| compound | space group | theory | remark | CBM effective mass [m0] |
|---|---|---|---|---|
| Zn₂Ge₂P₃Sb | C2 | HSE06 hybrid DFT | - | 0.15 |
| Re₂MoS₅Se | Cm | r²SCAN+D3(BJ) | - | 0.80 |
| ScYSe₃ | P2₁/m | GLLB-SC | - | 0.92 |
| K5AgO2Po | P4/mmm | r²SCAN+D3(BJ)-ATM | doubtful | 1.07 |
| Cs₂WO₄ | I4̄2m | HSE12 | - | 0.62 |
| KMgBiBr₆ | P312 | LAK | - | 1.02 |
| CdHg₂ZnS₄ | I4̄2m | DFT (PBEsol) | - | 0.05 |
| Li₂ZnSnSeTe₃ | Cm | r2SCAN meta-GGA | - | 0.25 |